A Mn atom occupying a Ga lattice site next to a Zn atom occupying a Ga lattice site in α-GaN (charge +1, spin 1, about Cs symmetry, nucleus: Ga with 4 N at 1.92 to 2.03 Å, 3.2 Å from the atom with the most spin, mean of 2 alike) was studied in HSE (remark: the isotropic part lacks core polarization), where its ⁶⁹Ga isotropic hyperfine coupling equals 25.4 MHz and its b(⁶⁹Ga) (axial hf term, A∥ = a + 2b) equals 1.86 MHz.

Li on Ga's site next to Sn on Ga's site in beta-Ga2O3 (C2/m) (charge +1, spin 1, on the Ga site with 4 O at a mean 1.84 Å and the Ga site with 6 O at a mean 2.00 Å, about Cs symmetry, nucleus: Ga with 4 O at 1.82 to 1.86 Å, 3.31 Å from the atom with the most spin, mean of 2 alike) was studied in PBEsol on HSE06 geometries (remark: the isotropic part lacks core polarization), where its ⁶⁹Ga isotropic hyperfine coupling equals -9.80 MHz and its b(⁶⁹Ga) (axial hf term, A∥ = a + 2b) equals 0.35 MHz.

A B atom occupying a Ga lattice site next to a vacant As site in zinc blende GaAs (F$\bar{4}$3m) (charge 0, spin 1/2, about Cs symmetry, nucleus: Ga with 3 As at 2.50 to 2.62 Å and 1 Ga at 2.86 Å, 4.15 Å from the atom with the most spin, mean of 2 alike) was studied in r2SCAN on HSE06 geometries (remark: this charge is never the stable one; rough, as it's sensitive to the k-mesh; the isotropic part lacks core polarization; in a test radical the isotropic part was over 25% off the all-electron value), where its ⁶⁹Ga isotropic hyperfine coupling equals 58.9 MHz and its b(⁶⁹Ga) (axial hf term, A∥ = a + 2b) equals 1.79 MHz.